PBE run on SrMnSi2 (space group I4/mmm), at 4 GPa finished: net magnetic moment μ = 0.50 μ_B/atom